Calculated properties

IrNiYSi₂ (I4̄m2)
functional: HSE06 hybrid DFT
calculated Eg: 0.00 eV

ordered ZrGe₀.₅Si₀.₅Te (P4̄m2)
functional: HSE06 hybrid DFT
calculated Eg: 0.00 eV

C3H4F3NO (P21/c)
functional: r²SCAN+rVV10
calculated Eg: 5.49 eV

VFeRh2 (I4/mmm)
functional: r2SCAN meta-GGA
calculated Eg: 0.00 eV

Au₃HfMg₂ (P4/mmm)
functional: r2SCAN meta-GGA
calculated Eg: 0.00 eV

RuP₃O₉ (C2/c)
functional: HSE06 hybrid DFT
calculated Eg: 2.56 eV

Ca3Co2Sn7 (Cmmm)
functional: r2SCAN meta-GGA
calculated Eg: 0.00 eV

FrCuUTe3 (Cmcm)
functional: HSE06 hybrid DFT
calculated Eg: 1.59 eV

ReO2 (Pbcn)
functional: r2SCAN meta-GGA
calculated Eg: 0.18 eV

PbHg2TeO6 (R-3)
functional: HSE06 hybrid DFT
calculated Eg: 2.23 eV

PdIrY₂C (P4/mmm)
functional: r2SCAN meta-GGA
calculated Eg: 0.00 eV

ScGaO3 (P63/mmc)
functional: HSE06 hybrid DFT
calculated Eg: 4.71 eV

ThMnNa₂Se₄ (P2/m)
functional: HSE06 hybrid DFT
calculated Eg: 1.99 eV

U₂SrBa₃O₉ (C2)
functional: HSE06 hybrid DFT
calculated Eg: 3.88 eV

Ag7SeF5 (Cmcm)
functional: r2SCAN meta-GGA
calculated Eg: 0.00 eV

YScI4 (P2/m)
functional: r²SCAN+rVV10
calculated Eg: 0.00 eV

Ti2W3As4 (Cm)
functional: r2SCAN meta-GGA
calculated Eg: 0.00 eV

C16H14N2O4S (P-1)
functional: HSE06 hybrid DFT
calculated Eg: 3.15 eV

KPF6 (Fm-3m)
functional: HSE06 hybrid DFT
calculated Eg: 9.52 eV

calcium pyrotantalate (Ca₂Ta₂O₇) (P2₁)
functional: r2SCAN meta-GGA
calculated Eg: 3.93 eV

ordered CaAu₂Sn₀.₅Ge₁.₅ (P4̄m2)
functional: HSE06 hybrid DFT
calculated Eg: 0.00 eV

Au₂GdKSb₂ (P3̄m1)
functional: r²SCAN+rVV10
calculated Eg: 0.00 eV

ordered La₂SbTe₀.₅S₀.₅ (Imma)
functional: r²SCAN+rVV10
calculated Eg: 0.00 eV

PuNa₃Br₇ (Cm)
functional: r²SCAN+rVV10
calculated Eg: 0.59 eV